Computed values

compound & space group & theory & density [g/cm³] & energy above competing phases [meV/atom] \\
\hline
Ti3AlTbCa3O12 & R3, rhombohedral & B3LYP & 4.37 & 103 \\